With r2SCAN, we obtain for BaRh₂B₂ in I4/mmm a (s11 + s12) at T = 0 K of 3.21 1/TPa, a 0 K compliance matrix element S13 of -0.94 1/TPa and a 0 K compliance matrix element S33 of 8.54 1/TPa.

Calculations on CaN₂ in I4/mmm with r2SCAN yield a (s11 + s12) at T = 0 K of 5.70 1/TPa, a 0 K compliance matrix element S13 of -0.48 1/TPa and a 0 K compliance matrix element S33 of 3.26 1/TPa.

With r2SCAN, we obtain for wurtzite GaAs in P63mc a (s11 + s12) at T = 0 K of 5.72 1/TPa, a 0 K compliance matrix element S13 of -0.96 1/TPa and a 0 K compliance matrix element S33 of 6.47 1/TPa.

With r2SCAN, we obtain for orthorhombic MgGeN2 in Pna21 a 0 K compliance matrix element S11 of 4.55 1/TPa, a 0 K compliance matrix element S22 of 4.96 1/TPa, a 0 K compliance matrix element S33 of 4.06 1/TPa, a 0 K compliance matrix element S12 of -1.87 1/TPa, a 0 K compliance matrix element S13 of -0.55 1/TPa and a 0 K compliance matrix element S23 of -1.19 1/TPa.

With r2SCAN, we obtain for Cu2ZnSnS4 in I-4 a (s11 + s12) at T = 0 K of 11.7 1/TPa, a 0 K compliance matrix element S13 of -7.22 1/TPa and a 0 K compliance matrix element S33 of 18.7 1/TPa.

With r²SCAN+rVV10, we obtain for orthorhombic Sb2Se3 in Pnma a 0 K compliance matrix element S11 of 42.3 1/TPa, a 0 K compliance matrix element S22 of 14.9 1/TPa, a 0 K compliance matrix element S33 of 31.2 1/TPa, a 0 K compliance matrix element S12 of -4.60 1/TPa, a 0 K compliance matrix element S13 of -11.8 1/TPa and a 0 K compliance matrix element S23 of -6.56 1/TPa.

Calculations on LaMn₄Al₈ in I4/mmm with r2SCAN yield a (s11 + s12) at T = 0 K of 4.52 1/TPa, a 0 K compliance matrix element S13 of -0.84 1/TPa and a 0 K compliance matrix element S33 of 6.56 1/TPa.

Calculations on Al2SbAs in P-4m2 with r²SCAN+rVV10 yield a (s11 + s12) at T = 0 K of 9.91 1/TPa, a 0 K compliance matrix element S13 of -4.77 1/TPa and a 0 K compliance matrix element S33 of 14.7 1/TPa.

With r2SCAN, we obtain for CaBe₂N₂ in I4/mcm a (s11 + s12) at T = 0 K of 1.99 1/TPa, a 0 K compliance matrix element S13 of -0.34 1/TPa and a 0 K compliance matrix element S33 of 7.83 1/TPa.

With r²SCAN+rVV10, we obtain for Ge₄TeSe₃ in R3m a (s11 + s12) at T = 0 K of 13.2 1/TPa, a 0 K compliance matrix element S13 of -10.8 1/TPa and a 0 K compliance matrix element S33 of 48.7 1/TPa.

With r2SCAN, we obtain for Cu₄SnP₁₀ in R3m a (s11 + s12) at T = 0 K of 6.11 1/TPa, a 0 K compliance matrix element S13 of -0.60 1/TPa and a 0 K compliance matrix element S33 of 5.53 1/TPa.

Calculations on BaAg2Sn2 in I4/mmm with r2SCAN yield a (s11 + s12) at T = 0 K of 12.9 1/TPa, a 0 K compliance matrix element S13 of -6.23 1/TPa and a 0 K compliance matrix element S33 of 18.0 1/TPa.

With r2SCAN, we obtain for Ti5Ge3 in P63/mcm a (s11 + s12) at T = 0 K of 2.75 1/TPa, a 0 K compliance matrix element S13 of -0.52 1/TPa and a 0 K compliance matrix element S33 of 3.95 1/TPa.

Calculations on L10 FePd in P4/mmm with r2SCAN yield a (s11 + s12) at T = 0 K of 4.42 1/TPa, a 0 K compliance matrix element S13 of -2.37 1/TPa and a 0 K compliance matrix element S33 of 6.42 1/TPa.

With r2SCAN, we obtain for VS in Cmcm a 0 K compliance matrix element S11 of 8.93 1/TPa, a 0 K compliance matrix element S22 of 8.34 1/TPa, a 0 K compliance matrix element S33 of 7.33 1/TPa, a 0 K compliance matrix element S12 of -1.81 1/TPa, a 0 K compliance matrix element S13 of -2.64 1/TPa and a 0 K compliance matrix element S23 of -2.52 1/TPa.

With r2SCAN, we obtain for SrPdSn3 in I4mm a (s11 + s12) at T = 0 K of 14.8 1/TPa, a 0 K compliance matrix element S13 of -8.90 1/TPa and a 0 K compliance matrix element S33 of 22.0 1/TPa.

With r2SCAN, we obtain for C49 TiSi2 in Cmcm a 0 K compliance matrix element S11 of 4.15 1/TPa, a 0 K compliance matrix element S22 of 5.68 1/TPa, a 0 K compliance matrix element S33 of 3.61 1/TPa, a 0 K compliance matrix element S12 of -0.94 1/TPa, a 0 K compliance matrix element S13 of -1.13 1/TPa and a 0 K compliance matrix element S23 of -0.71 1/TPa.

With r²SCAN+rVV10, we obtain for 2H-WSe₂ in P6₃/mmc a (s11 + s12) at T = 0 K of 4.18 1/TPa, a 0 K compliance matrix element S13 of -0.95 1/TPa and a 0 K compliance matrix element S33 of 21.6 1/TPa.

Calculations on BaZn₂Si₂ in I4/mmm with r2SCAN yield a (s11 + s12) at T = 0 K of 8.04 1/TPa, a 0 K compliance matrix element S13 of -2.85 1/TPa and a 0 K compliance matrix element S33 of 10.5 1/TPa.

Calculations on Mg₂NF in I4₁/amd with r2SCAN yield a (s11 + s12) at T = 0 K of 3.61 1/TPa, a 0 K compliance matrix element S13 of -1.65 1/TPa and a 0 K compliance matrix element S33 of 9.05 1/TPa.

Calculations on chalcopyrite MgSiP₂ with r2SCAN yield a (s11 + s12) at T = 0 K of 11.9 1/TPa, a 0 K compliance matrix element S13 of -8.83 1/TPa and a 0 K compliance matrix element S33 of 24.6 1/TPa.

With r2SCAN, we obtain for Ti2Pd3 in Cmcm a 0 K compliance matrix element S11 of 5.94 1/TPa, a 0 K compliance matrix element S22 of 6.21 1/TPa, a 0 K compliance matrix element S33 of 5.27 1/TPa, a 0 K compliance matrix element S12 of -2.50 1/TPa, a 0 K compliance matrix element S13 of -1.22 1/TPa and a 0 K compliance matrix element S23 of -1.99 1/TPa.

With r2SCAN, we obtain for GeSi₃ in P4̄m2 a (s11 + s12) at T = 0 K of 5.78 1/TPa, a 0 K compliance matrix element S13 of -2.06 1/TPa and a 0 K compliance matrix element S33 of 7.88 1/TPa.

Calculations on MnP-type NiSi in Pnma with r2SCAN yield a 0 K compliance matrix element S11 of 6.44 1/TPa, a 0 K compliance matrix element S22 of 11.4 1/TPa, a 0 K compliance matrix element S33 of 6.79 1/TPa, a 0 K compliance matrix element S12 of -5.27 1/TPa, a 0 K compliance matrix element S13 of 0.68 1/TPa and a 0 K compliance matrix element S23 of -4.85 1/TPa.

With r2SCAN, we obtain for Zr₅NiSb₃ in P6₃/mcm a (s11 + s12) at T = 0 K of 3.63 1/TPa, a 0 K compliance matrix element S13 of -1.00 1/TPa and a 0 K compliance matrix element S33 of 4.99 1/TPa.

With r2SCAN, we obtain for SrPd₂Si₂ in I4/mmm a (s11 + s12) at T = 0 K of 7.08 1/TPa, a 0 K compliance matrix element S13 of -3.73 1/TPa and a 0 K compliance matrix element S33 of 11.0 1/TPa.

Calculations on Ba2SrTeO6 in R-3 with r2SCAN yield a (s11 + s12) at T = 0 K of 5.86 1/TPa, a 0 K compliance matrix element S13 of -2.85 1/TPa and a 0 K compliance matrix element S33 of 9.07 1/TPa.

Calculations on L10 FeNi in P4/mmm with r2SCAN yield a (s11 + s12) at T = 0 K of 4.12 1/TPa, a 0 K compliance matrix element S13 of -2.15 1/TPa and a 0 K compliance matrix element S33 of 5.65 1/TPa.

Calculations on Ba₄IrO₆ in R3̄c with r2SCAN yield a (s11 + s12) at T = 0 K of 6.29 1/TPa, a 0 K compliance matrix element S13 of -1.98 1/TPa and a 0 K compliance matrix element S33 of 7.13 1/TPa.

With r²SCAN+rVV10, we obtain for HgCdTe2 in P3m1 a (s11 + s12) at T = 0 K of 13.5 1/TPa, a 0 K compliance matrix element S13 of -5.33 1/TPa and a 0 K compliance matrix element S33 of 18.1 1/TPa.

With r2SCAN, we obtain for SrPd₂P₂ in I4/mmm a (s11 + s12) at T = 0 K of 6.04 1/TPa, a 0 K compliance matrix element S13 of -2.62 1/TPa and a 0 K compliance matrix element S33 of 7.60 1/TPa.

With r2SCAN, we obtain for SmRhSn in P-62m a (s11 + s12) at T = 0 K of 19.3 1/TPa, a 0 K compliance matrix element S13 of -16.3 1/TPa and a 0 K compliance matrix element S33 of 35.8 1/TPa.